First-principles data

ZrHfO4 in Pc, no. 7, Rh_Hf defect, overall spin moment 0 μB when the defect charge is -1, 1 μB when it is -2 by DD-r2SCAN + one-dimensional multiphonon theory with HSE06 coupling (remark: a lower electronic state was found; from an extrapolated curve; depends on where the coupling is taken; such values missed their lab check badly, and real capture can be far faster) -> direct MPE electron capture cross section at room temperature (initial charge -1) 2.1e-18 cm²